Simulation summary

At the DFT (PBE) level, an isolated sheet of ordered AlTe0.5Se0.5 (remark: doubtful) shows an ionization energy of 5.51 eV.